DFT results

N2S3O2 (C2/c)
functional: HSE06+D3(BJ)
computed minimum direct energy gap: 2.359 eV

Cu3CaSi2 (C2/m, #12)
functional: BEEF-vdW
DOS within ~0.4 eV of E_F: 0.403 states/eV per atom

AsAt3 (R-3)
functional: PET-MAD-S 1.6+D3(BJ) (machine-learned potential)
K_0: 10 GPa

AlRuNbMg (F-43m, #216)
functional: DFT (PBEsol)
remark: without LO-TO splitting
highest optical phonon frequency at Γ: 367 1/cm

Co2NiAg (P21/m)
functional: hybrid DFT (HSE06)
remark: doubtful: the cell isn't fully relaxed
computed energy band gap: 0.00 eV

D019 GaFe3, +2% [0001] uniaxial strain
functional: CHGNet 0.3.0 (machine-learned potential)
E_strained − E_unstrained: 1.873 meV/atom
uniaxial stress (tension positive): 2.373 GPa

NiRuMo2Si2 (Ima2, #46)
functional: DFT (PBEsol)
formation energy: -0.11 eV/atom

CuTiZr (Cmmm, #65)
functional: hybrid DFT (HSE06)
computed energy band gap: 0.00 eV

Sr4As2ClBr (Imma)
functional: DFT (PBEsol)
reciprocal of the direction-averaged inverse hole effective mass: 0.282 mₑ
relative energy taking the P2/m atomic ordering with 46% unlike-species pairs as zero: 37.77 meV/atom

beta′-RuTa, +0.75% [001] uniaxial strain
functional: SG4
computed energy band gap: 0.00 eV

La2GeBr2 (P-3m1, #164)
functional: r2SCAN+D3(BJ)
remark: without LO-TO splitting
highest optical phonon frequency at Γ: 185 1/cm

Cu4Ag3Rh (P2/m, #10), +2.4% isotropic strain within the (001) plane
functional: PET-OMAD-S (machine-learned potential)
E_strained − E_unstrained: 11.85 meV/atom
direction-averaged in-plane stress σ_ip (positive for tension): 5.422 GPa